BaWN3 in P1, C substituting for N (site 6 of 6), 16.7% C / r²SCAN / a-axis length 3.782 Å / lattice constant b 6.551 Å / unit cell dimension c 6.904 Å / ⟨d<sub>NN</sub>⟩ at the dopant site 1.346 Å / per-atom volume change ΔV/V<sub>0</sub> 1.950 %
WAl12 in Im-3 / r²SCAN / a-axis length 7.538 Å; vs experiment: a = 7.58 Å (WAl12 type)
Ir<sub>2</sub>In<sub>5</sub> in C2/c / r²SCAN / a-axis length 14.29 Å / lattice constant b 5.272 Å / unit cell dimension c 7.875 Å / density 11.01 g/cm3 / mean NN distance 2.725 Å / conventional unit cell angle β 102.8 deg
In<sub>2</sub>GaSe<sub>2</sub>S in P3m1, bromine replacing selenium (site 2 of 4), 1 in 16 / r2SCAN+D3(BJ) / a-axis length 3.876 Å / unit cell dimension c 24.72 Å / ⟨d⟩ from the doped site to its 3 NNs 2.856 Å / per-atom volume change ΔV/V<sub>0</sub> 0.141 %
Cs<sub>2</sub>MnCl<sub>4</sub> in C2/m, copper replacing manganese, 1 in 4 / GGA-PBEsol / a-axis length 7.167 Å / lattice constant b 7.163 Å / unit cell dimension c 8.976 Å / ⟨d⟩ from the doped site to its 6 NNs 2.531 Å / per-atom volume change ΔV/V<sub>0</sub> -0.457 %
H3CdSBr3 in P1 / rev-vdW-DF2 / a-axis length 4.512 Å / lattice constant b 6.244 Å / unit cell dimension c 6.601 Å / density 3.471 g/cm3 / mean NN distance 1.934 Å / average distance from S to its 3 nearest neighbors 1.407 Å
Ca<sub>2</sub>GaAl in Cmcm, silicon replacing aluminum, 1 in 8 / r²SCAN / a-axis length 9.234 Å / lattice constant b 7.617 Å / unit cell dimension c 5.546 Å / ⟨d⟩ from the doped site to its 4 NNs 2.744 Å / per-atom volume change ΔV/V<sub>0</sub> -0.807 %
Mg<sub>2</sub>MnO<sub>3</sub> in C2/m, indium replacing magnesium, 1 in 8 / r²SCAN / a-axis length 5.273 Å / lattice constant b 3.047 Å / unit cell dimension c 7.616 Å / ⟨d⟩ from the doped site to its 6 NNs 2.184 Å / per-atom volume change ΔV/V<sub>0</sub> 3.990 %
Ba2Au in P-3m1, Ag substituting for Au, 1 in 9 / r²SCAN / a-axis length 4.773 Å / unit cell dimension c 7.711 Å / ⟨d⟩ from the doped site to its 6 NNs 3.323 Å / per-atom volume change ΔV/V<sub>0</sub> 0.454 %
Fr<sub>2</sub>AgBiCl<sub>6</sub> in Fm-3m / r²SCAN / a-axis length 10.86 Å
Ag<sub>4</sub>In in I4/m / r²SCAN / a-axis length 6.605 Å / unit cell dimension c 4.158 Å
In6NP2As3 in P1, Sn substituting for As (site 1 of 3), 1 in 12 / r²SCAN / a-axis length 4.125 Å / lattice constant b 7.243 Å / unit cell dimension c 11.01 Å / ⟨d⟩ from the doped site to its 4 NNs 2.725 Å / per-atom volume change ΔV/V<sub>0</sub> 0.903 %
V<sub>2</sub>CS<sub>2</sub> in P-3m1 / r2SCAN+D3(BJ) / a-axis length 3.045 Å / unit cell dimension c 8.328 Å
CsGaH<sub>4</sub> in Pnma / r²SCAN / a-axis length 10.02 Å / lattice constant b 5.875 Å / unit cell dimension c 7.882 Å
BeGeSb2 in I-42d / r²SCAN / a-axis length 5.868 Å / unit cell dimension c 11.79 Å
Sc<sub>2</sub>RuCo in Fm-3m, manganese replacing cobalt, 1 in 8 / r²SCAN (remark: doubtful) / a-axis length 6.353 Å / ⟨d⟩ from the doped site to its 8 NNs 2.833 Å / per-atom volume change ΔV/V<sub>0</sub> 2.615 %